DFT results

When the Zn_{Al} defect in Ni-Cu-Al compound NiCuAl2 (No. 225) (1/16 substitution) is calculated with MACE-MPA-0 (machine-learned potential), the substitutional energy is 0.4 eV. We ran DFT (PBEsol) on hafnium titanium carbide (HfTi2C3) (No. 139) and found that its theoretical E_g is 0.0 eV. We ran HLE16 on Ge4SeTe2S (No. 8) and found that its hole effective mass (harmonic mean over directions) is 0.160 m_0 and its median optical excitation energy is 1.845 eV. When a neutral Y-on-Mg antisite in Mg3Y3PtCuZn (P3) (27-atom cell, from the pure elements) is calculated with DFT (PBEsol), the formation enthalpy is 0.5 eV. We ran r²SCAN+D3(BJ) on a (110) slab of rhodium iridium telluride (RhIr2Te6) (No. 12) (slab thickness = 7.9 Å) and found that its mean density of states in a window of roughly ±0.2 eV centred on E_F is 0.607 states/eV per atom. We ran r2SCAN meta-GGA on scandium zirconium phosphide (ScZrP2) (No. 123) and found that its mean density of states in a window of roughly ±0.2 eV centred on E_F is 0.334 states/eV per atom and its average electron speed at the Fermi level is 7.374 10⁵ m/s. When a film with its surfaces parallel to the (001) planes of Sc3GeS2 (t_film ≈ 11 Å, surface ∥ parent {110}_cubic, outermost Sc → Y) is calculated with DFT-LDA, the vacuum work function is 2.7 eV. When a (100) slab of hafnium tungsten sulfide (HfWS4) (No. 4) (slab thickness = 11.3 Å) is calculated with DFT (PBEsol), the E_vac − E_CBM is 4.9 eV. We ran r²SCAN+D3(BJ) on the Bi_{Te} defect (next to 1 Mo and 2 Nb) in NbMo3Se6Te2 (No. 1) (1/4 substitution) and found that its substitutional energy is 0.9 eV. When the (100) surface of RbKMgH4 (I4mm) (10.1 Å film) is calculated with PBEsol+D3(BJ), the E_vac − E_CBM is 1.0 eV. We ran v2-sregTM on a (100) slab of Ti-W-Mn compound TiW2Mn (No. 129) (slab thickness = 8.6 Å) and found that its vacuum work function is 4.8 eV. We ran HSE06 hybrid DFT on the W-Co-Ni compound W2Co3Ni3 (No. 155) and found that its mean density of states in a window of roughly ±0.2 eV centred on E_F is 0.339 states/eV per atom. We ran DFT (PBEsol) on the Zn_{Al} defect (site 1 of 3) in Ta-Rh-Al compound TaRh4Al5 (No. 123) (1/20 substitution) and found that its substitutional energy is 1.0 eV. We ran TASK on a (111) slab of rubidium zirconium bromide (Rb2ZrBr6) (No. 225) (slab thickness = 18.4 Å) and found that its E_vac − E_CBM is 2.9 eV. We ran MACE-MPA-0 (machine-learned potential) on the Ca-Ag-Cu compound Ca2AgCu2 (No. 15) and found that its bulk elastic modulus is 41 GPa. We ran r2SCAN meta-GGA on the Pt_{Ti} defect in cesium thallium titanium chloride (Cs2TlTiCl6) (No. 225) (1/4 substitution) (remark: doubtful: the cell's symmetry or starting geometry may have kept it from a lower structure) and found that its total spin moment per cell is 4 μ_B and its maximum local spin moment is 0.832 μ_B.